{"formula": "H2O2 adsorbed on Si(111), with one H on each top Si atom", "case": "coverage 0.87 per nm², reacted: split into 2 × OH (on Si), 1 O-O bond opened", "xc": "r2SCAN+rVV10", "remark": "not checked against measurements; other products may be lower", "reactive adsorption energy from the gas (negative if exothermic) [eV]": -4.33}
{"formula": "densified non-crystalline SiO2", "case": "reaction Si-O + H2O → Si-OH + H-O of one molecule with one Si-O bond, attack on Si bonded to 4 O, cleaving one typical 1.61 Å bond to O that bridges 2 Si at 143°", "xc": "rev-vdW-DF2 on r2SCAN+rVV10 geometries", "remark": "not checked against measurements; the glass is a bond-switching model; other bonds change too", "energy of the molecule beside the bond before it reacts (relative to the free gas and the empty glass) [eV]": 0.48}
{"formula": "clean W(110) single-crystal surface", "case": "ordered monolayer of the amine C8H19N (R-NH2 → RNH2*, R = octyl), 1-molecule cell, 3.54 molecules/nm²", "xc": "rev-vdW-DF2", "number of gauche bonds in the tails [per cell]": 0, "mean number of bonds to the surface [per molecule]": 1, "bond length from the molecule's N to the surface's W [Å]": 2.30}
{"formula": "monoclinic gallium oxide", "case": "As atom occupying an O lattice site (As_{O}), O site type: 3 × Ga at mean 1.87 Å, spin polarization 1 μB at q = +2 and 0 μB at q = +1, metastable minimum used for q = +2", "xc": "HISS", "remark": "one charge is never the lowest (negative U); the host also self-traps holes; such values missed their lab check", "vertical emission energy if radiative (hole capture at charge +1) [eV]": 0.58, "vertical photoionization energy (hole release from charge +2) [eV]": 3.10}